DFT results

crystal; case; method; remark; κL at 300 K with 1 × 10¹⁷ defects/cm³ [W/mK]; phonon thermal conductivity at 300 K and a defect density of 1 × 10¹⁸ cm⁻³ [W/mK]; phonon thermal conductivity at 300 K and a defect density of 1 × 10¹⁹ cm⁻³ [W/mK]; κ_latt(300 K) at a defect concentration of 1×10²⁰ cm⁻³ [W/mK]
4H-silicon carbide; Co_i, 4H polytype, charge +1, 2 unpaired electrons, no free-carrier scattering, direction-averaged; r²SCAN + T-matrix and Boltzmann transport; "this method missed its lab check on dopants that give free carriers; the defect's scattering is probably a little low; leaves out scattering by the defect's spin or reorientation"; 427; 413; 342; 193